Calculations on lithium hydride (Fm-3m, no. 225) (+3% uniaxial strain along [110]) with MACE-MPA-0 (machine-learned potential) yield a lowest zone-center optical phonon frequency (negative if imaginary) of 608.4 cm^-1.